Rh2Ir in I41/amd was studied in r2SCAN, from the optical spectrum, where its intraband plasma energy ħω_p equals 8.56 eV.
CuHPSr in P4/nmm, tetragonal was studied in r2SCAN+rVV10, from the optical spectrum, where its intraband plasma energy ħω_p equals 3.64 eV.
Within r2SCAN, from the optical spectrum, Pr2Sn4Zn in Pnma, orthorhombic is found to have an intraband plasma energy ħω_p of 3.38 eV.
In22O32SnZn in P-42m, tetragonal (wavelength: 555, thickness: 200) was studied in r2SCAN+rVV10, from the optical spectrum, where its intraband plasma energy ħω_p equals 2.38 eV.
Within r2SCAN, from the optical spectrum, Al2Mo2Nb2ReV in C2, monoclinic (wavelength: 633, thickness: 10) is found to have an intraband plasma energy ħω_p of 2.61 eV.
Al4Cu2Li in R-3m, rhombohedral was studied in r2SCAN, from the optical spectrum, where its intraband plasma energy ħω_p equals 6.29 eV.
Within r2SCAN, from the optical spectrum, Ca9Pd in P63/mcm, hexagonal (wavelength: 633, thickness: 10) is found to have an intraband plasma energy ħω_p of 2.21 eV.
Within r2SCAN, from the optical spectrum, HfAl3C3 in P63/mmc is found to have an intraband plasma energy ħω_p of 4.47 eV.
Within r2SCAN, from the optical spectrum, NaBeB4 in Cmcm is found to have an intraband plasma energy ħω_p of 5.09 eV.
Al4Pd in Ccce, orthorhombic was studied in r2SCAN, from the optical spectrum, where its intraband plasma energy ħω_p equals 6.89 eV.
Hf3TaC2N2 in R-3m was studied in r2SCAN, from the optical spectrum, where its intraband plasma energy ħω_p equals 6.80 eV.
Within r2SCAN, from the optical spectrum, CaSi4Y in I-4m2, tetragonal is found to have an intraband plasma energy ħω_p of 4.66 eV.
Within r2SCAN, from the optical spectrum, Al2Li15N2 in P3m1, trigonal is found to have an intraband plasma energy ħω_p of 5.08 eV.
Within r2SCAN, from the optical spectrum, Zr2SiAsSe2 in P-4m2 is found to have an intraband plasma energy ħω_p of 3.98 eV.
CaNd3Sc4Te8 in P63mc, hexagonal was studied in r2SCAN, from the optical spectrum, where its intraband plasma energy ħω_p equals 1.94 eV.
Within r2SCAN+rVV10, from the optical spectrum, Te5Se in I4/mmm is found to have an intraband plasma energy ħω_p of 9.81 eV.